Simulation summary

Hf6PtC4 (space group Cmcm); HSE06; magnetic moment 0.00 μB/atom
Ca2GeVO6 (space group P21/c, no. 14); r2SCAN+U; magnetic moment 0.10 μB/atom
Y3AsSe2 (space group Immm, no. 71); r2SCAN; magnetic moment 0.00 μB/atom
MgCdZn2O4 (space group I-42m, no. 121); HSE06; magnetic moment 0.00 μB/atom
CdZn3Te4 (space group P-43m); r2SCAN; magnetic moment 0.00 μB/atom
La2Pt4Ga3 (space group Cmce); r2SCAN; magnetic moment 0.00 μB/atom
Cu2CdSiSeS3 (space group Cm); r2SCAN; magnetic moment 0.00 μB/atom
Cs2SbBr5 (space group I4mm); r2SCANh; magnetic moment 0.00 μB/atom
h-W2N3; vdW-DF-cx; magnetic moment 0.00 μB/atom
Zn2AlO2N (space group Cmc21, no. 36); HSEsol; magnetic moment 0.00 μB/atom
LiInGe2O6 (space group Pbca, no. 61); r2SCAN+rVV10; magnetic moment 0.00 μB/atom
CoZnGa (space group Pmmm); r2SCAN; magnetic moment 0.00 μB/atom